Task: estimate the HSE result for Sr2CuSiI (space group P63/mmc).
Answer: computed energy gap 0.24 eV

Task: estimate the HSE result for Hf₅Sc₂O₁₃ (space group No. 2).
Answer: computed energy gap 5.94 eV